Computed values

Compound  Space group  Method  Remark  Formation energy [eV per atom]
HgAg$_{4}$As$_{2}$  R$\bar{3}$m  vdW-DF-cx  doubtful: it includes the strain energy of another functional's geometry  0.09
PbSnZn2Te4  P3m1  PET-MAD-S 1.6 (machine-learned potential)  -  -0.37